Task: estimate the r²SCAN result for LiAgCO3 (space group P1, triclinic) (P1 ordering, 67% unlike pairs) (remark: doubtful: it includes the strain energy of another functional's geometry).
Answer: relative energy taking the P21 atomic ordering with 67% unlike-species pairs as zero 13.61 meV/atom